compound	space group	system	method	minimum Br-Ru distance [Å]	minimum Br-Al distance [Å]	d(Br–V_Al) with the vacancy at the nearest ideal Al site [Å]
Ru2Al3	I4/mmm, No. 139	bound Br–vacancy pair, with the vacancy on the Al site,, energetically preferred site on the aluminum sublattice, bromine adjacent to 5 Ru and 5 Al	r²SCAN	2.43	2.82	0.09